According to transition-state theory on optB88-vdW//r2SCAN+rVV10, the reaction SiMe3(NMe2) → SiMe3* + NMe2* (opening one of the surface's Si-O bonds; SiMe3(NMe2) = (dimethylamino)trimethylsilane) on dried amorphous SiO2, with strained, exposed Si and 1.4 free OH per nm² (1.45 nm² cell, gas at 10 Pa) (remark: r2SCAN+rVV10 missed its lab check on sticking probabilities; a lower path may exist; an unconfirmed saddle; one patch of a glass that a learned potential made; the slab has a lower form; with estimated vibrations) has a log10 of the net rate per site in s⁻¹ at 150 °C, ignoring competing reactions of 3.5, a log10 of the net rate per site in s⁻¹ at 250 °C, ignoring competing reactions of 4.3, a log10 of the net rate per site in s⁻¹ at 350 °C, ignoring competing reactions of 4.3 and a log10 of the net rate per site in s⁻¹ at 450 °C, ignoring competing reactions of 4.2. At the transition-state theory on r2SCAN+rVV10 level, the reaction [C2H3O2]* + HfCp(NMe2)3 → NMe2* + [C2H3O2]Hf(C5H5)(NMe2)2* (HfCp(NMe2)3 = (cyclopentadienyl)tris(dimethylamido)hafnium) at a full inhibitor layer of acetic acid (bound by AcOH → C2H3O2* + ½ H2; 7.6 per nm²) on clean (0001) surface of ruthenium (A = 1.57 nm², P = 10 Pa) (remark: not checked against measurements; from a constrained structure, not a true saddle; the final products' energy is unknown; with estimated vibrations) shows a log10 of the net rate per site in s⁻¹ at 150 °C, ignoring competing reactions of -63.9, a log10 of the net rate per site in s⁻¹ at 250 °C, ignoring competing reactions of -53.0 and a log10 of the net rate per site in s⁻¹ at 350 °C, ignoring competing reactions of -45.6. At the transition-state theory on optB88-vdW//r2SCAN+rVV10 level, the reaction BuCCH → C6H9* + H* (by C-H scission, opening one of the surface's Si-N bonds; BuCCH = 1-hexyne) on amorphous Si₃N₄ with 4.3 NH₂ and 4.3 NH per 100 Å² of surface (A = 1.16 nm², P = 10 Pa) (remark: r2SCAN+rVV10 missed its lab check on sticking probabilities; its edge-sharing tetrahedra may be unusually reactive; one patch of a glass that a learned potential made; the product can fall back, so it assumes a further step that takes 1 s; the slab has a lower form) shows a log10 of the net rate per site in s⁻¹ at 150 °C, ignoring competing reactions of -10.9, a log10 of the net rate per site in s⁻¹ at 250 °C, ignoring competing reactions of -9.2, a log10 of the net rate per site in s⁻¹ at 350 °C, ignoring competing reactions of -9.4 and a log10 of the net rate per site in s⁻¹ at 450 °C, ignoring competing reactions of -9.9. According to transition-state theory on optB88-vdW//r2SCAN+rVV10, the reaction AlMe3 → AlMe2* + Me* (AlMe3 = trimethylaluminium) at a full inhibitor layer of (dimethylamino)trimethylsilane (bound by SiMe3(NMe2) + H* → SiC3H9* + C2H7N; 2.7 per nm²) on amorphous Al₂O₃ surface with an OH density of 7.2 nm⁻² (A = 1.11 nm², P = 10 Pa) (remark: not checked against measurements; a higher saddle may lie on the way; no saddle was found; one patch of a glass that a learned potential made; the product can fall back, so it assumes a further step that takes 1 s; the products lie above the transition state; the slab has a lower form; with estimated vibrations) has a log10 of the net rate per site in s⁻¹ at 150 °C, ignoring competing reactions of -16.7, a log10 of the net rate per site in s⁻¹ at 250 °C, ignoring competing reactions of -16.5 and a log10 of the net rate per site in s⁻¹ at 350 °C, ignoring competing reactions of -16.4.